Q: What does transition-state theory on ωB97M-V//r2SCAN+rVV10 give for the reaction O-H* + Ru(tmm)(CO)3 → O-Ru(CO)3(tmm·H)* (Ru(tmm)(CO)3 = tricarbonyl(trimethylenemethane)ruthenium) at a full inhibitor layer of aniline (bound by aniline + OH* → C6H6N* + H2O; 4.2 per nm²) on amorphous HfO2 with 6.7 OH per nm² (1.19 nm² cell, gas at 10 Pa) (remark: not checked against measurements; from a constrained structure, not a true saddle; one patch of a glass that a learned potential made; the final products' energy is unknown; with estimated vibrations)?
A: The log₁₀ of the net reaction rate per surface site (s⁻¹) at 150 °C, side reactions ignored is -52.8, the log₁₀ of the net reaction rate per surface site (s⁻¹) at 250 °C, side reactions ignored is -43.1 and the log₁₀ of the net reaction rate per surface site (s⁻¹) at 350 °C, side reactions ignored is -36.4.

Q: What does RPBE//r2SCAN+rVV10 give for the etch step (*O)SiF3 + CF2(g) → SiF3-CF2-*O (CF2 inserting into the Si-O back bond; once the site has reacted with 1 HF) on low-quartz SiO2 (0001) surface capped with F at 9.7 atoms per nm² (1.44 nm² cell) (remark: r2SCAN+rVV10 missed its lab check on barriers)?
A: The intrinsic activation barrier (referenced to the adsorbed reactants) is 1.54 eV, the barrier height relative to the separated reactants is 1.63 eV, the reverse activation energy is 1.58 eV and the effective barrier (largest energy rise from an earlier to a later state along the pathway) is 1.63 eV.

Task: estimate the HSE06 on r2SCAN geometries result for an In atom (bonded to 6 O at 2.08 to 2.36 Å) in amorphous InGaZnO4 cooled from the melt at 3 K/ps (defect-free, quenched sample 1) (remark: such values missed their lab check, which had only other elements; a learned potential made the glass; the sign means little, as η is near 1).
Answer: ¹¹⁵In NMR quadrupolar coupling parameter C_Q 250 MHz